First-principles data

According to r2SCAN, MnOs4V5 (P4/mmm) (using the V5MnFe4 cell parameters) has a mean nearest-neighbor separation of 2.544 angstrom and a mean bond length between the Os site and its 8 nearest neighbours of 2.579 angstrom.
According to PBEsol, GeLaMn2Si (I4mm) ((001) biaxial strain, ε∥ = +1.5%, ε⊥ = 0) has an elastic strain energy of 6.262 meV atom⁻¹ and a mean in-plane normal stress in the tension-positive convention of 3.985 GPa.
At the MS-PBEl level, As4Zr3 (I-43d) (-1.6% uniaxial strain parallel to [001]) shows an electronic DOS in a window of about ±0.4 eV centered on the Fermi energy of 0.247 states/eV per atom.
At the optB88-vdW level, C2HgN2 (I-42d) shows a computed band gap Eg of 4.82 eV.